Ba3O9Ta2Ti (P-3m1), Cl replacing O (Cl_O) (next to 2 Ta), substitution level 1/27 / PBEsol / D(E) averaged from about 0.4 eV below to about 0.4 eV above E_F: 0.254 states/eV per atom
Hf5PtZn4 (P4/mmm) / PBEsol / D(E) averaged from about 0.2 eV below to about 0.2 eV above E_F: 0.538 states/eV per atom